At the PBEsol level, ordered InAl0.5Ga0.5O3 in Cm (+1.6% equibiaxial strain in (001), other strain components zero) shows an elastic strain energy of 3.382 meV/atom and an average in-plane stress (σxx + σyy)/2 (tensile > 0) of 3.369 GPa. At the RPBE level, B2 Co3 Pd1 in Fmm2 (remark: doubtful: it includes the strain energy of another functional's geometry) shows a ΔEf of -0.04 eV atom⁻¹. According to PBE, bcc Li has a lattice parameter along the a axis of 3.439 Å, a crystallographic density Dx of 0.567 g/cc and a mean NN distance of 2.978 Å. Experiment gives Li (Im-3m) a = 3.49 Å (bcc) and a density of 0.53 g/cm³ (bcc, 298 K). At the r²SCAN level, Ba1 Se3 in P-42_1m ((001) biaxial strain, ε = +1.5%) (remark: without LO-TO splitting) shows a highest optical phonon frequency at Γ of 250 cm⁻¹.